InBiTa2O8 (P-1, No. 2), biaxially strained by +1.6% in the (001) plane, cell otherwise fixed by DFT-HSE06 -> computed bandgap 4.4 eV
CuPt-type In0.5Al0.5P, under uniaxial strain of +2% in the [0001] direction, other dimensions fixed by PBEsol0 -> computed bandgap 2.6 eV; vs observed: In0.5Al0.5P (alloy, F-43m): smallest direct gap = 2.61 eV (film, 6e+17 carriers per cm³, p-type cladding layer in laser structure, photoreflectance)
HfZr2S2Se4 (P3m1, No. 156) by HISS -> computed bandgap 1.3 eV
ordered Mg0.5Cd0.25Zn0.25O (I-42m, No. 121), +2.4% equibiaxial strain in (001) by DFT-PBEsol -> computed bandgap 1.4 eV